RPBE ΔSCF on r2SCAN+rVV10 geometries predicts that a C atom (in C6H8Ru; bonded to H, 2 C and Ru; one of 4 alike) of reacted (benzene)(1,3-cyclohexadiene)ruthenium (split into C6H8Ru (on O and Ru) and C6H6 (with no bond to the surface)) on Ru(0001)-(2×2) with 0.25 ML of O in hcp sites (surface coverage 0.99 nm⁻²) (remark: not checked against measurements; other products may be lower) has a core-level C 1s binding-energy shift (relative to C bonded to H, 2 C and Ru in gaseous Ru(C6H6)(chd), a mean over 4 such atoms, after adding the adsorbate-free surface's work function) of -0.35 eV.
r2SCAN meta-GGA predicts that P-for-Ti substitution at the (101) twin interface in TiSi2 with the C54 structure (energetically preferred site, 0.80 nm² of boundary per solute atom, cell setting with a shortest and c longest) has a minimum P-Si distance from the solute of 2.22 angstrom, a minimum P-Ti distance from the solute of 2.69 angstrom, a Bader charge on the P solute atom of -1.37 e and a Voronoi atomic volume of segregated P of 15.0 Å3.
rev-vdW-DF2 predicts that the band of the antisymmetric C-H stretch of CH3 bonded to C (4 modes per cell) at the reacting site after the step Ru(dmbd)(CO)3 → Ru(dmbd)(CO)2* + CO* (dmbd = 2,3-dimethylbutadiene) on clean (111) surface of aluminum (in-plane cell area of 1.1 nm²) (remark: the product may have lower forms) has a ⟨d⟩ of the stretching bonds of 1.102 angstrom.
optB86b-vdW on r2SCAN geometries predicts that vacancy-mediated zinc diffusion in Nb4N3 [I4/mmm, tetragonal] (substitutional on the Nb site, paired with V_Nb) (remark: not checked against measurements; activation energies built on it missed their lab check) has an in-plane migration barrier, (001) plane of 3.43 eV, an upper bound on the migration barrier for three-dimensional diffusion of 4.18 eV and an E_saddle,max (solute hops) − E_min (solute–vacancy pair) of 1.29 eV.
rev-vdW-DF2 on r2SCAN+rVV10 geometries gives a single Fe atom on free-standing graphene with a V4 pore formed by removing a C atom together with its three nearest neighbours, 6 rim atoms each capped by one H (remark: the same calculation in r2SCAN+rVV10 missed its lab check) a saddle-point energy for passing through, measured from the free-atom limit of -1.40 eV and a saddle-point energy for permeation through the sheet, relative to an adatom on the pristine sheet of -0.86 eV.
r2SCAN meta-GGA predicts that CoAl [Pm-3m] (in compression along [100], other stresses relaxed) (remark: run without spin, though a magnetic state lies lower at the highest stress; past the first instability in r2SCAN) has an E_strain at 20% compressive strain of 742.8 meV atom⁻¹, an E_strain at 22% compressive strain of 940.4 meV atom⁻¹, an E_strain at 24% compressive strain of 1165.6 meV atom⁻¹, an E_strain at 26% compressive strain of 1425.7 meV atom⁻¹, an E_strain at 28% compressive strain of 1728.9 meV atom⁻¹ and an E_strain at 30% compressive strain of 2086.8 meV atom⁻¹.
optB88-vdW//rev-vdW-DF2 predicts that CH2NH2* → CHNH2* + H* on Al/Ru-terminated RuAl(110) (remark: not checked against measurements) has a reaction energy E_rxn, non-interacting separate adsorbates of -0.21 eV.
RPBE//r2SCAN+rVV10 predicts that the reaction Sr(en)* + 2 F* → Sr vacancy + SrF2(en)(g) (en = ethylenediamine) at a top Sr atom (originally bonded to 7 F) on SrF2 (111) surface (surface area of 1.29 nm² per cell) (remark: not checked against measurements) has a ΔE_des of the etch product of 4.16 eV.